With r2SCAN+rVV10, we obtain for wurtzite GaN with Mg on 4.17% of the cation sites and Ta on 2.08% of the cation sites (stress-free, one quasi-random Ga45Mg2TaN48 cell, uniform polarization reversal through the layered hexagonal structure) an average relative displacement of anions and cations on polarization reversal of 1.270 Å and an effective anion charge averaged over the switching path of -2.97 e.